Simulation summary

Within PET-OMat-S (machine-learned potential), ordered Ge0.5Sn0.5S [C2/m] is found to have a ΔHf of -0.31 eV atom⁻¹.
Within LDA, Al7N2P4As [R3m] (remark: doubtful: it includes the strain energy of another functional's geometry) is found to have a ΔHf of -0.64 eV atom⁻¹.
Within r2SCAN+SOC, In2SeBr4 [I4/mmm] is found to have a ΔHf of -0.55 eV atom⁻¹.
WNbGeSi3 [P4/mmm] was studied in r²SCAN, where its ΔHf equals -0.29 eV atom⁻¹.
Within HSE, ZnLaYAl [F-43m] is found to have a ΔHf of -0.43 eV atom⁻¹.
BiRhI6 [C2] was studied in PET-MAD-S 1.6+D3(BJ) (machine-learned potential), where its ΔHf equals -0.68 eV atom⁻¹.
tetragonal CsAgCl2 was studied in LAK (remark: doubtful: it includes the strain energy of another functional's geometry), where its ΔHf equals -1.59 eV atom⁻¹.
Within SCAN, MgCu2SiSeTe3 [Cm] (remark: doubtful: it includes the strain energy of another functional's geometry) is found to have a ΔHf of -0.36 eV atom⁻¹.
Within GGA-PBEsol, BaHfAs2O8 [C2/m] is found to have a ΔHf of -2.26 eV atom⁻¹.
Within PET-OMat-S (machine-learned potential), Hf6ZnAg5 [Cmm2] is found to have a ΔHf of -0.14 eV atom⁻¹.
Within MS2, Mg5Ti3 [I4/mmm] is found to have a ΔHf of 0.24 eV atom⁻¹.
Within PET-MAD-S 1.6 (machine-learned potential), Ga2BP3 [Imm2] is found to have a ΔHf of -0.38 eV atom⁻¹.
Hf2Te [I4/mmm] was studied in PET-OMat-S (machine-learned potential), where its ΔHf equals -0.29 eV atom⁻¹.
ordered Sn0.2Ge0.1Si0.7 [Imm2] was studied in r²SCAN, where its ΔHf equals 0.10 eV atom⁻¹.
Mg3NbIr4 [P4/mmm] was studied in BEEF-vdW, where its ΔHf equals -0.52 eV atom⁻¹.
LaIr2Al2 [I4/mmm] was studied in vdW-DF3-opt2, where its ΔHf equals -0.82 eV atom⁻¹.
VMnIrNi [Pmmm] was studied in MACE-MPA-0 (machine-learned potential), where its ΔHf equals -0.35 eV atom⁻¹.
MgZn2P2 [P-3m1] was studied in GGA-PBEsol, where its ΔHf equals -0.39 eV atom⁻¹.
Within r²SCAN, TiTaMnIr [F-43m] is found to have a ΔHf of -0.46 eV atom⁻¹.
Within MS-PBEl, ordered Zr0.2Ti0.8C [I4/m] (remark: doubtful: it includes the strain energy of another functional's geometry) is found to have a ΔHf of -0.86 eV atom⁻¹.
Within r²SCAN, NbGe [P63/mmc] is found to have a ΔHf of -0.10 eV atom⁻¹.
Within LDA, Ca2NBr [R3m] (remark: doubtful: it includes the strain energy of another functional's geometry) is found to have a ΔHf of -1.71 eV atom⁻¹.
Within r2SCAN+SOC, YZn2Ga [Amm2] is found to have a ΔHf of -0.50 eV atom⁻¹.
HgTlInSnI4 [Cm] was studied in r2SCAN+SOC, where its ΔHf equals -0.59 eV atom⁻¹.